| Crystal | Symmetry | Method | Result |
|---|---|---|---|
| Co2HfGa | P4/mmm | r²SCAN | cell length a 4.030 Å; lattice constant c 3.297 Å; density 11.35 g cm⁻³; avg. NN distance rNN 2.603 Å; distance from gallium to the closest atom in its first coordination shell 2.603 Å; distance from gallium to the furthest atom in its first coordination sphere 2.850 Å |
| Y4Te3SeF4 | Cm | HSE06 | calculated E_gap 1.35 eV |